Simulation summary

DD-PBE0 on HSE06 geometries gives Ga on P's site in zinc-blende InP (F-43m) (charge +3, spin 1/2, about Cs symmetry, nucleus: P with 4 In at 2.51 to 2.58 Å, 4.52 Å from the atom with the most spin, mean of 2 alike) (remark: this charge is never the stable one; the isotropic part lacks core polarization) a ³¹P isotropic hyperfine interaction a_iso of 32.2 MHz and an axial hyperfine parameter b of phosphorus-31 (with A∥ = a + 2b) of 16.3 MHz.